DFT results

amorphous InGaZnO4 of low density (5.24 g/cm³), Zn atom (bonded to 4 O; 3.31 Å from the defect) at an O vacancy holding one H (charge +1; as H on metal; the missing O was bonded to 1 Ga and 2 Zn; nearest metals Ga at 1.9 Å, Zn at 2.1 Å, Zn at 2.2 Å, Zn at 3.0 Å and Ga at 3.0 Å) | DFT-r2SCAN (remark: not checked against measurements; a learned potential made the glass; includes a lasting rearrangement of the glass; without the cell's charged background, about 0.2 eV higher per unit of positive charge; with the core hole its sign may differ) | Zn 1s BE shift (initial state only) vs. mean Zn BE of the defect-free film 0.10 eV | initial-state ΔBE(Zn 1s) vs. the same atom without the defect 0.20 eV